compound; symmetry; functional; result
La6UO12; R-3; r2SCAN; elastic constant (C15) -2.2 GPa
FeIr5; P2/m; r2SCAN; "elastic constant (C11) 637 GPa; elastic constant (C12) 199 GPa; elastic constant (C13) 167 GPa; elastic constant (C22) 641 GPa; elastic constant (C23) 166 GPa; elastic constant (C33) 639 GPa"
SrMnAl11; C2/m; r2SCAN; "elastic constant (C11) 143 GPa; elastic constant (C12) 39.6 GPa; elastic constant (C13) 49.0 GPa; elastic constant (C22) 142 GPa; elastic constant (C23) 49.7 GPa; elastic constant (C33) 92.9 GPa"
Ba8ZnSn2; C2/m; r2SCAN; elastic constant (C46) -0.9 GPa
NaCu2(SeO4)2(OH)2; C2/m; r2SCAN; "elastic constant (C11) 73.3 GPa; elastic constant (C12) 31.6 GPa; elastic constant (C13) 30.0 GPa; elastic constant (C22) 82.6 GPa; elastic constant (C23) 38.9 GPa; elastic constant (C33) 79.2 GPa"
Mg2RhP; Amm2; r2SCAN; "elastic constant (C11) 88.7 GPa; elastic constant (C12) 61.5 GPa; elastic constant (C13) 90.2 GPa; elastic constant (C22) 141 GPa; elastic constant (C23) 49.9 GPa; elastic constant (C33) 149 GPa"
CeTeCl; Pnma; r²SCAN+rVV10; "elastic constant (C11) 99.8 GPa; elastic constant (C12) 50.7 GPa; elastic constant (C13) 39.5 GPa; elastic constant (C22) 96.0 GPa; elastic constant (C23) 45.0 GPa; elastic constant (C33) 95.0 GPa"
Y3Au2Sn4; C2/m; r2SCAN; "elastic constant (C44) 19.3 GPa; elastic constant (C55) 28.6 GPa; elastic constant (C66) 53.1 GPa; elastic constant (C15) -10.8 GPa; elastic constant (C25) -8.4 GPa; elastic constant (C35) -29.2 GPa"